CuLaBaSe$_{3}$ [Pnma, no. 62] was studied in DD-r2SCANH with spin-orbit coupling, where its excess of the least direct gap over the band gap by DD-r2SCANH equals 0.00 eV. PtAsS [Pca2$_{1}$, no. 29] was studied in r2SCAN, where its density equals 9.30 g/cm³, its cohesive energy equals 4.28 eV/atom and its states at Fermi level equals 0.40 per eV per atom. Within r2SCAN, Ti$_{4}$Y$_{3}$ErSi$_{2}$O$_{18}$ [P2$_{1}$, no. 4] is found to have a volume of 12 Å³ per atom. Within r2SCAN, the HfMgN$_{2}$ (001) surface [I4$_{1}$/amd, no. 141] is found to have a surface energy of 1.4 J/m². the rhombohedral Mg2MnWO6 (11-20) surface [R3] was studied in r2SCAN+U+rVV10 (remark: a learned potential puts a cut that couldn't be used 0.56 J/m² lower), where its semilocal electron affinity equals 3.86 eV and its semilocal ionisation energy equals 6.23 eV. Within HSE06, Cu2InAlS4 [I-4] is found to have a theoretical least direct gap of 2.11 eV and a theoretical band gap with spin-orbit coupling of 2.09 eV. ZnCo$_{2}$Si [Fm$\bar{3}$m, no. 225] was studied in r2SCAN, where its largest atomic moment equals 0.63 μB, its magnetisation equals 0.00 T, its size of the spin polarisation at Fermi level equals 0.00 % and its lead of parallel spins over the best other order equals -30 meV per magnetic atom. Within r2SCAN+rVV10, ZnBe3Te4 [I-42m] is found to have a formation energy of -0.5 eV per atom. Within r2SCAN, the (0001) surface of La2Pt6Al [R-3m] (remark: on (0001), S next to La and Pt, H to La) is found to have a barrier to splitting adsorbed H2S in r2SCAN of 0.27 eV and a transition-state energy for splitting H2S in r2SCAN of -0.648 eV. the NiZn$_{7}$Hg$_{8}$O$_{16}$ (100) surface [R$\bar{3}$m, no. 166] was studied in r2SCAN, where its surface energy equals 0.4 J/m². ErIn(BO3)2 [R-3] was studied in HSE06 (remark: 4f levels left out), where its theoretical band gap equals 5.8 eV. AuRbO$_{2}$ [Cmcm, no. 63] was studied in r2SCAN, where its formation energy equals -0.9 eV per atom.